Simulation summary

According to PW91, beta-LiAl [Fd$\bar{3}$m, cubic] (under uniaxial strain of +3% in the [111] direction) has a volume of 16.5 Å³/atom.
At the vdW-DF-C09 level, rock-salt NbC [Fm$\bar{3}$m, cubic] shows a density of states within about 0.4 eV of the Fermi level of 0.362 states/eV per atom.
At the optB88-vdW level, β-cristobalite SiO2 [I-42d] (-4.5% biaxial strain in the (110) plane) shows an energy relative to the unstrained cell of 16.76 meV/atom and a mean in-plane stress, positive in tension of -4.405 GPa.
At the PBEsol level, TlInS$_2$-III (remark: doubtful) shows a lattice thermal conductivity along the c axis at 300 K of 1.142 W/(m K).